{"formula": "Ca5Al2Sn5", "sg": "#12", "xc": "r²SCAN", "mean interband ε2 from 800 to 2500 nm": 32}
{"formula": "TmFe2B2", "sg": "#139", "xc": "r²SCAN", "permittivity at 633 nm (ε1)": 4.0, "permittivity at 633 nm (ε2)": 22}